Calculated properties

Q: What does r²SCAN give for the (100) surface of triclinic CuWO4 (P-1) (13.9 Å film) (remark: not the ground state)?
A: The mean distance to the closest neighbouring atom is 1.813 Å, the distance between the top and bottom atomic planes of the slab is 14.20 Å and the smallest interatomic separation is 1.720 Å.

Q: What does rSCAN give for A-La$_2$O$_3$ (10-11) (8.9 Å thick film) (remark: doubtful: it includes the strain energy of another functional's geometry)?
A: The surface energy σ is 1.22 J/m^2.

Task: estimate the r²SCAN result for the Au$_\text{Ag}$ defect (10-fold site) in Ag$_3$Sn$_4$ (P-1) (on 1 of 15 sublattice sites).
Answer: N(E) within ~0.4 eV of E$_F$ 0.362 states/eV per atom

Q: What does GGA-PBEsol give for CoPdCuSn (11-20) (P3m1) (5.8 Å thick film)?
A: The magnetization M is 0.42 μB per atom.